Simulation summary

Formula & Space group & Method & Remark & Result \\
\hline
C$_4$Si$_3$V & Cm & r²SCAN+D3(BJ)-ATM & - & density of states within about 0.2 eV of the Fermi level 0.243 states/eV per atom; spin polarisation near the Fermi level 99.04 %; largest spin moment on one atom 0.818 μB \\
Al$_4$Cu & P$\bar{6}$m2 & rSCAN & - & density of states within about 0.2 eV of the Fermi level 0.389 states/eV per atom \\
PtRuW$_2$ & P4/mmm & r2SCAN & doubtful & density of states within about 0.2 eV of the Fermi level 0.441 states/eV per atom \\
C$_3$Ge$_2$Si$_5$ & I$\bar{4}$m2 & LDA & - & density of states within about 0.2 eV of the Fermi level 0.165 states/eV per atom \\